Q: What does HSEsol give for MgHfN2 (I41/amd)?
A: The cell volume per atom is 10.9 A^3/atom.

Task: estimate the HSE06+D3 result for AgMgGaTe3 (Cm).
Answer: cell volume per atom 30.2 A^3/atom

Task: estimate the r2SCAN result for cubic AgNiLu2 (Fm-3m, No. 225).
Answer: cell volume per atom 20.0 A^3/atom

Q: What does HSE06+D3 give for trigonal SnHg3O2F6 (P-3m1, No. 164)?
A: The cell volume per atom is 17.8 A^3/atom.